Relaxed structures from a DFT study of an As vacancy near the interface of pseudomorphic Al0.25Ga0.75As on GaAs(001)

They can include metastable forms and reference structures, such as a clean host or a free molecule. Learned potentials proposed many of the starting structures, and made any amorphous part.

A periodic cell (Al24As191Ga168, charge +2, net moment 1 μB), relaxed in HSE06:
383
Lattice="11.3359 11.3359 0 -11.3359 11.3359 0 0 0 34.0223" pbc="T T T"
As 1.415 1.415 0.694
As -1.416 4.252 0.695
As 4.252 4.252 0.695
As -4.253 7.084 0.695
As 1.415 7.084 0.696
As 7.084 7.084 0.695
As -7.084 9.921 0.694
As -1.416 9.921 0.696
As 4.253 9.921 0.696
As 9.921 9.921 0.694
As -4.253 12.752 0.695
As 1.415 12.752 0.696
As 7.084 12.752 0.695
As -1.416 15.589 0.695
As 4.252 15.589 0.695
As 1.415 18.42 0.694
Ga 0 2.833 2.114
Ga -2.835 5.668 2.114
Ga 2.834 5.668 2.115
Ga -5.669 8.502 2.114
Ga -0.001 8.502 2.115
Ga 5.668 8.502 2.115
Ga -8.503 11.336 2.114
Ga -2.835 11.337 2.115
Ga 2.834 11.337 2.115
Ga 8.502 11.336 2.114
Ga -5.669 14.17 2.115
Ga -0.001 14.171 2.115
Ga 5.668 14.171 2.114
Ga -2.834 17.004 2.115
Ga 2.834 17.005 2.114
Ga 0 19.839 2.114
As -1.417 1.417 3.53
As -4.252 4.252 3.53
As 1.416 4.251 3.53
As -7.085 7.085 3.531
As -1.417 7.085 3.53
As 4.251 7.085 3.53
As -9.92 9.92 3.53
As -4.253 9.92 3.53
As 1.416 9.92 3.53
As 7.085 9.92 3.53
As -7.085 12.753 3.53
As -1.417 12.753 3.53
As 4.251 12.753 3.53
As -4.252 15.588 3.53
As 1.416 15.589 3.53
As -1.417 18.421 3.53
Ga 0 0 4.946
Ga -2.834 2.834 4.944
Ga 2.833 2.834 4.945
Ga -5.669 5.669 4.946
Ga -0.001 5.668 4.945
Ga 5.668 5.669 4.946
Ga -8.503 8.503 4.945
Ga -2.835 8.503 4.944
Ga 2.834 8.502 4.944
Ga 8.502 8.503 4.945
Ga -5.67 11.337 4.946
Ga -0.001 11.337 4.945
Ga 5.668 11.337 4.945
Ga -2.835 14.171 4.945
Ga 2.833 14.171 4.944
Ga -0.001 17.006 4.946
As 1.416 1.417 6.364
As -1.418 4.251 6.363
As 4.25 4.252 6.363
As -4.252 7.086 6.363
As 1.416 7.086 6.362
As 7.084 7.086 6.363
As -7.087 9.92 6.364
As -1.419 9.92 6.362
As 4.25 9.92 6.362
As 9.918 9.92 6.364
As -4.253 12.755 6.363
As 1.416 12.755 6.362
As 7.085 12.754 6.363
As -1.419 15.588 6.363
As 4.249 15.588 6.363
As 1.416 18.423 6.364
Ga -0.001 2.834 7.776
Ga -2.836 5.669 7.775
Ga 2.833 5.669 7.775
Ga -5.67 8.503 7.776
Ga -0.002 8.503 7.774
Ga 5.667 8.503 7.775
Ga -8.504 11.337 7.779
Ga -2.836 11.337 7.775
Ga 2.833 11.338 7.774
Ga 8.502 11.337 7.776
Ga -5.67 14.171 7.777
Ga -0.001 14.172 7.775
Ga 5.667 14.172 7.775
Ga -2.835 17.005 7.777
Ga 2.833 17.006 7.776
Ga -0.001 19.84 7.779
As -1.418 1.418 9.197
As -4.252 4.252 9.196
As 1.417 4.251 9.195
As -7.087 7.087 9.197
As -1.418 7.086 9.195
As 4.25 7.086 9.195
As -9.921 9.921 9.2
As -4.254 9.921 9.195
As 1.416 9.92 9.193
As 7.085 9.919 9.195
As -7.086 12.755 9.198
As -1.419 12.756 9.195
As 4.25 12.755 9.195
As -4.253 15.589 9.197
As 1.414 15.59 9.195
As -1.419 18.422 9.198
Ga -0.003 0.003 10.612
Ga -2.835 2.835 10.607
Ga 2.832 2.836 10.61
Ga -5.669 5.669 10.607
Ga -0.002 5.667 10.604
Ga 5.666 5.67 10.609
Ga -8.503 8.503 10.611
Ga -2.838 8.502 10.604
Ga 2.833 8.504 10.603
Ga 8.5 8.504 10.61
Ga -5.67 11.337 10.609
Ga -0.002 11.338 10.603
Ga 5.669 11.338 10.604
Ga -2.836 14.172 10.608
Ga 2.834 14.174 10.604
Ga -0.002 17.006 10.609
As 1.416 1.42 12.033
As -1.417 4.252 12.029
As 4.25 4.253 12.032
As -4.253 7.087 12.029
As 1.417 7.084 12.024
As 7.083 7.086 12.032
As -7.087 9.922 12.031
As -1.421 9.922 12.024
As 4.252 9.919 12.024
As 9.916 9.919 12.033
As -4.254 12.757 12.031
As 1.414 12.758 12.024
As 7.084 12.753 12.029
As -1.421 15.59 12.031
As 4.248 15.589 12.029
As 1.414 18.423 12.031
Ga -0.004 2.835 13.442
Ga -2.839 5.666 13.436
Ga 2.831 5.67 13.439
Ga -5.672 8.501 13.44
Ga -0.009 8.497 13.424
Ga 5.666 8.505 13.439
Ga -8.504 11.338 13.445
Ga -2.837 11.338 13.437
Ga 2.839 11.345 13.424
Ga 8.501 11.34 13.442
Ga -5.671 14.172 13.445
Ga -0.002 14.173 13.437
Ga 5.67 14.175 13.436
Ga -2.836 17.006 13.445
Ga 2.835 17.008 13.44
Ga -0.002 19.84 13.445
As 1.415 9.921 14.839
As -1.417 1.417 14.866
As -4.252 4.252 14.863
As 1.421 4.251 14.866
As -7.088 7.088 14.865
As -1.419 7.088 14.861
As 4.252 7.084 14.865
As -9.92 9.92 14.864
As -4.258 9.928 14.862
As 7.085 9.915 14.866
As -7.087 12.756 14.867
As -1.424 12.76 14.863
As 4.248 12.755 14.861
As -4.254 15.589 14.868
As 1.408 15.594 14.862
As -1.42 18.423 14.867
Ga 2.824 8.512 16.244
Ga 0.005 11.331 16.238
Ga -2.835 2.835 16.27
Ga 2.831 2.829 16.284
Ga -5.67 5.67 16.269
Ga -0.017 5.654 16.265
Ga 5.667 5.669 16.282
Ga -8.505 8.505 16.279
Ga -2.857 8.489 16.26
Ga 8.507 8.505 16.284
Ga -11.335 11.335 16.276
Ga -5.677 11.337 16.282
Ga 5.682 11.353 16.264
Ga -2.839 14.175 16.284
Ga 2.847 14.194 16.259
Ga -0.001 17.013 16.282
As -1.417 4.247 17.703
As 4.252 4.251 17.702
As -4.259 7.086 17.703
As 1.447 7.079 17.697
As 7.085 7.083 17.702
As -7.09 9.921 17.701
As 4.258 9.889 17.697
As -1.442 9.963 17.684
As -9.919 12.747 17.701
As -4.26 12.759 17.7
As 1.373 12.778 17.684
As 7.089 12.753 17.703
As -1.423 15.595 17.7
As 4.249 15.595 17.703
As 1.415 18.426 17.701
As -1.412 21.255 17.701
Ga -0.212 8.317 18.932
Ga 3.02 11.549 18.931
Ga -0.003 2.818 19.113
Ga -2.855 5.649 19.101
Ga 2.824 5.629 19.131
Ga -5.683 8.502 19.116
Ga 5.707 8.512 19.131
Ga -8.506 11.333 19.122
Ga -2.87 11.347 19.135
Ga 8.517 11.339 19.113
Ga -5.674 14.168 19.126
Ga -0.011 14.206 19.135
Ga 5.687 14.191 19.101
Ga -2.832 17.01 19.126
Ga 2.834 17.019 19.116
Ga 0.003 19.842 19.121
As -1.413 1.413 20.545
As 1.415 4.227 20.545
As -7.087 7.087 20.544
As 4.261 7.075 20.514
As -9.92 9.92 20.543
As -4.27 9.92 20.542
As 7.109 9.921 20.545
As -7.086 12.748 20.541
As -1.407 12.743 20.526
As -4.246 15.582 20.538
As 1.416 15.606 20.542
As -1.412 18.421 20.541
As -4.253 4.253 20.555
As -1.441 7.068 20.58
As 4.268 12.777 20.58
Ga -2.828 2.828 21.962
Al 0.007 5.633 21.952
Al -5.675 5.675 21.959
Ga -8.505 8.505 21.964
Ga -2.869 8.515 21.97
Al -11.332 11.332 21.96
Al -5.679 11.337 21.966
Al 5.703 11.329 21.952
Al -0.035 11.37 21.995
Ga -8.497 14.152 21.971
Ga -2.832 14.168 21.977
Ga 2.82 14.205 21.97
Al -5.652 16.987 21.974
Al -0.001 17.015 21.966
Ga -2.816 19.833 21.971
Ga 3.028 8.308 22.182
As -1.417 4.252 23.38
As -4.259 7.08 23.382
As 1.376 7.063 23.404
As -7.086 9.92 23.379
As -1.405 9.903 23.366
As 4.272 9.96 23.404
As -9.922 12.745 23.38
As -4.253 12.746 23.374
As 1.432 12.741 23.366
As 7.084 12.753 23.38
As -7.081 15.583 23.375
As -1.411 15.589 23.374
As 4.256 15.595 23.381
As -4.247 18.417 23.375
As 1.416 18.422 23.379
As -1.409 21.258 23.38
Ga 0.001 2.827 24.8
Ga 2.852 5.641 24.825
Ga -2.837 5.668 24.802
Ga -5.674 8.504 24.803
Ga -0.01 8.515 24.835
Ga 5.694 8.484 24.825
Ga -8.503 11.332 24.805
Ga -2.834 11.345 24.802
Ga 2.82 11.345 24.835
Ga 8.509 11.335 24.8
Ga -5.664 14.166 24.808
Ga -0.01 14.169 24.802
Ga 5.668 14.172 24.802
Ga -2.83 16.999 24.808
Ga 2.832 17.01 24.803
Ga 0.004 19.839 24.805
As -1.416 1.416 26.218
As 1.41 4.245 26.223
As -4.252 4.252 26.217
As -7.083 7.083 26.219
As -1.421 7.08 26.223
As 4.253 7.083 26.223
As -9.92 9.92 26.22
As -4.246 9.917 26.211
As 1.416 9.92 26.235
As 7.09 9.926 26.223
As -7.082 12.749 26.216
As -1.412 12.748 26.217
As 4.256 12.756 26.223
As -4.251 15.587 26.218
As 1.419 15.582 26.211
As -1.413 18.418 26.216
Al 0.001 -0.001 27.636
Ga -2.834 2.834 27.639
Al -5.668 5.668 27.637
Al 0.001 5.668 27.642
Ga -8.502 8.502 27.64
Ga -2.837 8.503 27.645
Al -5.663 11.336 27.634
Al -0.004 11.34 27.65
Al 5.668 11.335 27.642
Ga -8.496 14.165 27.643
Ga -2.834 14.17 27.642
Ga 2.833 14.173 27.645
Al -5.663 16.999 27.642
Al 0.001 16.999 27.634
Ga -2.829 19.833 27.643
Ga 2.838 8.498 27.655
As 1.415 1.414 29.048
As -1.415 4.253 29.049
As 4.254 4.252 29.05
As -4.254 7.081 29.049
As 7.084 7.082 29.05
As -7.079 9.921 29.045
As 9.922 9.922 29.048
As -4.251 12.749 29.048
As 7.083 12.751 29.049
As -1.412 15.588 29.048
As 4.254 15.59 29.049
As 1.415 18.415 29.045
As 1.414 7.081 29.054
As -1.416 9.92 29.053
As 4.255 9.922 29.054
As 1.416 12.752 29.053
Ga 0.001 2.834 30.472
Ga -2.834 5.668 30.473
Ga 2.836 5.665 30.476
Ga -5.668 8.502 30.472
Ga 0 8.502 30.477
Ga 5.67 8.5 30.476
Ga -8.499 11.335 30.469
Ga -2.835 11.336 30.476
Ga 2.834 11.336 30.477
Ga 8.502 11.335 30.472
Ga -5.666 14.168 30.473
Ga 0 14.171 30.476
Ga 5.668 14.17 30.473
Ga -2.832 17.002 30.473
Ga 2.833 17.004 30.472
Ga 0.001 19.835 30.469
As -1.415 1.415 31.886
As -4.253 4.253 31.887
As 1.415 4.252 31.888
As -7.083 7.083 31.886
As -1.416 7.082 31.889
As 4.253 7.083 31.889
As -9.92 9.92 31.883
As -4.254 9.92 31.888
As 1.415 9.921 31.89
As 7.084 9.921 31.888
As -7.082 12.75 31.886
As -1.415 12.751 31.889
As 4.254 12.752 31.889
As -4.252 15.588 31.887
As 1.416 15.59 31.888
As -1.414 18.419 31.886
Al 0.001 -0.001 33.302
Ga -2.834 2.834 33.304
Ga 2.835 2.833 33.304
Al -5.668 5.668 33.304
Al 0 5.668 33.306
Al 5.669 5.667 33.305
Ga -8.502 8.502 33.303
Ga -2.835 8.502 33.306
Ga 2.835 8.502 33.307
Ga 8.503 8.502 33.304
Al -5.668 11.336 33.305
Al 0 11.336 33.307
Al 5.668 11.336 33.306
Ga -2.834 14.17 33.306
Ga 2.834 14.171 33.306
Al 0 17.004 33.305

A periodic cell (Al24As191Ga168, charge +1), relaxed in HSE06:
383
Lattice="11.3359 11.3359 0 -11.3359 11.3359 0 0 0 34.0223" pbc="T T T"
As -1.418 4.247 0.69
As -4.256 7.079 0.691
As 1.414 7.08 0.692
As -7.087 9.916 0.689
As -1.418 9.917 0.693
As 4.252 9.917 0.694
As -9.923 12.744 0.685
As -4.254 12.748 0.692
As 1.414 12.749 0.695
As 7.082 12.748 0.692
As -7.084 15.584 0.69
As -1.417 15.585 0.694
As 4.25 15.586 0.693
As -4.253 18.415 0.691
As 1.414 18.416 0.692
As -1.415 21.252 0.689
Ga 0 2.83 2.109
Ga -2.835 5.666 2.111
Ga 2.835 5.665 2.112
Ga -5.67 8.5 2.113
Ga -0.001 8.501 2.114
Ga 5.669 8.5 2.114
Ga -8.503 11.333 2.111
Ga -2.835 11.335 2.114
Ga 2.834 11.335 2.115
Ga 8.503 11.334 2.111
Ga -5.668 14.168 2.113
Ga 0 14.17 2.116
Ga 5.668 14.169 2.113
Ga -2.834 17.003 2.115
Ga 2.833 17.003 2.114
Ga 0 19.837 2.113
As -1.417 1.416 3.53
As -4.253 4.252 3.531
As 1.415 4.25 3.528
As -7.087 7.086 3.533
As -1.419 7.084 3.53
As 4.251 7.084 3.53
As -9.921 9.92 3.531
As -4.255 9.92 3.531
As 1.415 9.92 3.531
As 7.085 9.92 3.531
As -7.087 12.752 3.529
As -1.419 12.754 3.532
As 4.251 12.754 3.532
As -4.253 15.588 3.531
As 1.415 15.591 3.534
As -1.417 18.422 3.532
Ga 0 0.003 4.95
Ga -2.834 2.837 4.947
Ga 2.833 2.836 4.947
Ga -5.668 5.671 4.949
Ga 0 5.669 4.946
Ga 5.668 5.671 4.949
Ga -2.835 8.504 4.947
Ga 2.834 8.504 4.946
Ga -5.67 11.339 4.95
Ga -0.001 11.339 4.949
Ga 5.669 11.339 4.949
Ga -2.835 14.174 4.95
Ga 2.835 14.174 4.949
Ga -8.503 8.506 4.95
Ga 8.503 8.506 4.95
Ga 0 17.01 4.954
As 1.416 1.422 6.368
As -1.418 4.255 6.366
As 4.249 4.255 6.367
As -4.252 7.09 6.367
As 1.415 7.089 6.364
As 7.084 7.09 6.368
As -7.088 9.925 6.37
As -1.419 9.924 6.366
As 4.25 9.923 6.366
As 9.919 9.925 6.371
As -4.254 12.759 6.368
As 1.416 12.758 6.367
As 7.085 12.759 6.368
As -1.42 15.593 6.369
As 4.25 15.593 6.369
As 1.415 18.43 6.374
Ga 0 2.842 7.784
Ga -2.833 5.675 7.783
Ga 2.833 5.675 7.782
Ga -5.668 8.509 7.785
Ga 0 8.508 7.781
Ga 5.667 8.509 7.783
Ga -8.503 11.345 7.788
Ga -2.835 11.342 7.783
Ga 2.834 11.342 7.782
Ga 8.503 11.345 7.786
Ga -5.67 14.178 7.787
Ga -0.001 14.177 7.784
Ga 5.67 14.178 7.786
Ga -2.836 17.012 7.787
Ga 2.835 17.012 7.787
Ga 0 19.85 7.794
As -1.417 1.429 9.206
As -4.249 4.262 9.206
As 1.415 4.261 9.203
As -7.083 7.095 9.208
As -1.418 7.095 9.202
As 4.249 7.094 9.202
As -9.919 9.936 9.216
As -4.253 9.928 9.204
As 1.415 9.927 9.201
As 7.084 9.928 9.203
As -7.089 12.764 9.208
As -1.42 12.762 9.203
As 4.251 12.761 9.202
As -4.256 15.597 9.207
As 1.416 15.595 9.204
As -1.421 18.431 9.209
Ga 0.001 0.025 10.633
Ga -2.828 2.85 10.624
Ga 2.831 2.849 10.624
Ga -5.661 5.682 10.623
Ga 0.001 5.682 10.619
Ga 5.662 5.68 10.623
Ga -8.497 8.515 10.626
Ga -2.833 8.513 10.618
Ga 2.831 8.511 10.617
Ga 8.497 8.514 10.625
Ga -5.669 11.347 10.62
Ga -0.002 11.345 10.616
Ga 5.669 11.347 10.618
Ga -2.837 14.179 10.62
Ga 2.835 14.18 10.618
Ga -0.001 17.013 10.621
As -1.413 4.271 12.047
As 4.242 4.269 12.047
As -4.244 7.101 12.047
As 1.415 7.099 12.041
As 7.075 7.1 12.046
As -7.08 9.933 12.049
As -1.419 9.933 12.039
As 4.249 9.931 12.037
As 9.919 9.931 12.042
As -4.255 12.765 12.041
As 1.415 12.763 12.036
As 7.088 12.765 12.037
As -1.421 15.597 12.04
As 4.254 15.598 12.037
As 1.417 18.432 12.039
As 1.411 1.451 12.06
Ga 2.831 11.346 13.449
Ga 5.679 14.189 13.449
Ga 0.006 2.886 13.489
Ga -2.822 5.691 13.466
Ga 2.825 5.685 13.467
Ga -5.654 8.52 13.467
Ga -0.002 8.518 13.453
Ga 5.654 8.517 13.463
Ga -2.839 11.347 13.455
Ga -8.506 11.354 13.454
Ga 8.51 11.357 13.454
Ga -5.675 14.183 13.454
Ga -0.004 14.176 13.451
Ga -2.84 17.016 13.453
Ga 2.841 17.02 13.45
Ga 0.001 19.849 13.456
As -1.41 1.437 14.878
As -4.243 4.268 14.874
As 1.404 4.326 14.934
As -7.08 7.099 14.874
As -1.409 7.115 14.894
As 4.232 7.107 14.893
As -9.917 9.929 14.871
As -4.236 9.935 14.897
As 1.415 9.934 14.874
As 7.094 9.926 14.87
As -7.098 12.774 14.874
As -1.425 12.767 14.874
As 4.256 12.765 14.865
As -4.26 15.603 14.873
As 1.413 15.603 14.864
As -1.418 18.428 14.872
Ga 0.007 0.013 16.286
Ga -2.813 2.868 16.288
Ga 2.824 2.859 16.292
Ga -5.656 5.689 16.285
Ga 5.654 5.679 16.289
Ga -8.502 8.512 16.288
Ga -2.808 8.522 16.327
Ga 2.782 8.494 16.313
Ga 8.508 8.51 16.291
Ga -5.685 11.349 16.282
Ga -0.036 11.317 16.279
Ga 5.699 11.37 16.268
Ga -2.851 14.179 16.286
Ga 2.854 14.204 16.264
Ga -0.003 17.012 16.29
Ga 0.012 5.785 16.389
As 1.416 1.429 17.708
As -1.403 4.284 17.722
As 4.229 4.284 17.716
As -4.249 7.103 17.715
As 7.087 7.086 17.705
As -7.089 9.927 17.707
As 4.28 9.895 17.686
As -4.288 12.78 17.695
As 1.374 12.788 17.672
As 7.108 12.771 17.705
As -1.422 15.589 17.701
As 4.259 15.604 17.704
As 1.417 18.425 17.703
As -1.406 21.261 17.702
As -1.388 9.935 17.773
As 1.351 7.282 17.893
Ga 3.056 11.579 18.881
Ga 0.004 2.846 19.124
Ga -2.802 5.719 19.126
Ga 2.778 5.7 19.102
Ga -5.672 8.515 19.129
Ga 5.716 8.521 19.137
Ga -8.506 11.341 19.12
Ga -2.87 11.36 19.088
Ga 8.529 11.35 19.114
Ga -5.694 14.188 19.125
Ga -0.026 14.183 19.144
Ga 5.71 14.213 19.104
Ga -2.832 17.004 19.124
Ga 2.833 17.013 19.121
Ga 0.006 19.842 19.122
Ga 0.099 8.905 19.519
As -1.406 1.424 20.546
As -4.227 4.282 20.549
As 1.417 4.259 20.549
As 4.285 7.057 20.51
As -1.384 7.152 20.55
As -9.918 9.921 20.542
As -4.249 9.921 20.542
As 7.126 9.922 20.544
As -1.399 12.695 20.521
As -7.089 12.752 20.543
As -4.23 15.562 20.537
As 1.417 15.586 20.536
As -1.407 18.414 20.538
As 4.248 18.421 20.541
As 4.284 12.778 20.566
Al 0.034 11.025 21.654
Al -0.031 5.662 21.932
Al -5.674 11.324 21.949
Al 5.706 11.32 21.941
Ga -2.832 2.834 21.958
Ga 2.83 2.828 21.958
Ga -2.87 8.462 21.976
Al -11.331 11.334 21.957
Ga -2.811 14.126 21.957
Ga 2.786 14.144 21.967
Al -5.634 16.969 21.969
Al 0.003 16.997 21.955
Al 5.642 16.987 21.955
Ga -2.807 19.825 21.967
Ga 2.83 19.834 21.96
Ga 3.057 8.252 22.195
As 1.363 12.571 23.203
As -1.402 9.892 23.318
As -1.419 4.252 23.377
As 1.374 7.046 23.406
As -4.29 7.056 23.384
As -7.087 9.915 23.372
As 4.277 9.942 23.39
As -9.921 12.748 23.375
As -4.252 12.733 23.364
As 7.082 12.747 23.372
As -7.075 15.575 23.372
As -1.403 15.559 23.355
As 4.229 15.557 23.363
As -4.232 18.4 23.371
As 1.414 18.409 23.371
As -1.404 21.253 23.377
Ga 0.004 14.063 24.701
Ga -0.004 2.826 24.79
Ga 2.854 5.631 24.818
Ga -2.851 5.657 24.794
Ga -5.686 8.49 24.798
Ga -0.028 8.516 24.806
Ga 5.7 8.467 24.812
Ga -8.503 11.328 24.794
Ga -2.816 11.319 24.761
Ga 2.787 11.335 24.776
Ga 8.507 11.33 24.79
Ga -5.658 14.152 24.795
Ga 5.655 14.159 24.791
Ga -2.815 16.973 24.795
Ga 2.823 16.981 24.789
Ga 0.006 19.828 24.796
As 1.41 4.237 26.219
As -1.425 7.069 26.209
As 4.256 7.072 26.217
As -4.242 9.905 26.189
As 1.412 9.906 26.214
As 7.091 9.914 26.212
As -7.079 12.739 26.209
As -1.409 12.722 26.191
As 4.234 12.73 26.19
As 9.918 12.745 26.211
As 1.401 15.517 26.151
As -4.246 15.573 26.209
As 7.073 15.573 26.211
As -1.408 18.401 26.206
As 4.239 18.399 26.21
As 1.416 21.248 26.212
Al -0.004 5.662 27.63
Ga -2.84 8.492 27.628
Ga 2.833 8.491 27.637
Al -5.657 11.32 27.616
Al -0.003 11.322 27.631
Al 5.654 11.322 27.619
Ga -8.496 14.155 27.633
Ga -2.824 14.15 27.619
Ga 2.824 14.153 27.617
Ga 8.495 14.159 27.629
Al -5.659 16.987 27.631
Al 0.006 16.956 27.595
Al 5.66 16.992 27.627
Ga -2.827 19.818 27.629
Ga 2.829 19.822 27.629
Al -0.001 22.662 27.626
As -1.419 4.244 29.04
As -4.258 7.071 29.039
As 1.413 7.073 29.044
As -7.079 9.908 29.032
As -1.418 9.908 29.043
As 4.251 9.911 29.044
As -9.922 12.741 29.041
As -4.248 12.737 29.034
As 1.413 12.738 29.041
As 7.073 12.737 29.034
As -7.081 15.579 29.043
As -1.411 15.571 29.034
As 4.244 15.572 29.033
As -4.251 18.408 29.042
As 1.408 18.387 29.021
As -1.416 21.246 29.038
Ga -0.001 2.826 30.462
Ga -2.837 5.66 30.463
Ga 2.835 5.659 30.466
Ga -5.67 8.493 30.462
Ga -0.002 8.494 30.467
Ga 5.669 8.492 30.465
Ga -8.498 11.324 30.457
Ga -2.834 11.326 30.465
Ga 2.831 11.328 30.467
Ga 8.497 11.325 30.458
Ga -5.662 14.157 30.46
Ga 0 14.158 30.465
Ga 5.662 14.159 30.459
Ga -2.829 16.99 30.459
Ga 2.83 16.991 30.458
Ga 0 19.815 30.45
As 1.413 4.246 31.881
As -1.418 7.075 31.882
As 4.253 7.076 31.883
As -4.256 9.913 31.881
As 1.413 9.914 31.884
As 7.081 9.914 31.882
As -7.082 12.742 31.877
As -1.416 12.742 31.883
As 4.25 12.743 31.883
As 9.917 12.742 31.876
As -4.251 15.58 31.879
As 1.413 15.58 31.882
As 7.078 15.58 31.877
As -1.415 18.408 31.878
As 4.249 18.409 31.876
As 1.414 21.242 31.869
Al -0.001 5.662 33.3
Ga -2.836 8.497 33.3
Ga 2.834 8.497 33.301
Al -5.668 11.33 33.299
Al -0.001 11.331 33.303
Al 5.667 11.33 33.3
Ga -8.501 14.163 33.296
Ga -2.833 14.164 33.3
Ga 2.833 14.165 33.301
Ga 8.5 14.164 33.295
Al -5.666 16.997 33.298
Al 0 16.997 33.3
Al 5.665 16.998 33.297
Ga -2.833 19.83 33.297
Ga 2.832 19.83 33.295
Al 0 22.661 33.29
